crystal; symmetry; system; functional; remark; result
SnGeBi4Se8; C2/m; -; GLLB-SC; -; CBM effective mass 0.18 mₑ
HfZr3S8; P-43m; -; DFT (LDA); -; mean atomic volume 19.6 Å³ per atom
In4SeS3; P3m1; -; PET-OMat-S+D3(BJ) (machine-learned potential); -; formation enthalpy -0.57 eV per atom
Sr2ZrPbO6; P4/mmm; -; MACE-MPA-0 (machine-learned potential); -; mean atomic volume 15.2 Å³ per atom
CaMn2SbBi; P3m1; -; PET-OMat-S (machine-learned potential); -; lowest Γ-point phonon frequency excluding acoustic modes (imaginary reported as negative) 42.44 cm^-1
PbHgSSe; P3m1; -; DFT-PBEsol; -; CBM effective mass 0.10 mₑ
SiC4; R3m; +2% biaxial strain in the (0001) plane; DFT-PBE; -; εzz (z normal to the (0001) plane) -0.349 %
SrBaRu2O6; Fm-3m; -; PBEsol+U; -; calculated band-gap energy 0.00 eV
Cs3NbO8; I-42m; on the lattice of Rb3NbO8; DFT-PBE; -; "mean nearest-neighbor separation 1.892 Å; mean first-shell distance ⟨R⟩ for the Cs site 3.121 Å"
PdCuSnBi; P3m1; -; MACE-MPA-0 (machine-learned potential); without LO-TO splitting; ω_max(Γ) 188 cm^-1
ThGeSe; I4/mmm; -1.2% uniaxial strain along [100]; DFT (r2SCAN); -; mean atomic volume 24.1 Å³ per atom
CrS2; Fd-3m; started as R-3m; DFT (LDA); -; "mean density of states in a window of roughly ±0.4 eV centred on EF 0.759 states/eV per atom; spin polarisation near the Fermi level 72.02 %; largest atomic spin magnetic moment 2.008 μ_B"